crystal & symmetry & system & method & computed band gap Eg [eV] \\
\hline
ordered MgS0.2Se0.8 & I4/mmm & (001) in-plane biaxial strain of +1.5%, no out-of-plane cell relaxation & GW (G₀W₀@r2SCAN) & 3.25 \\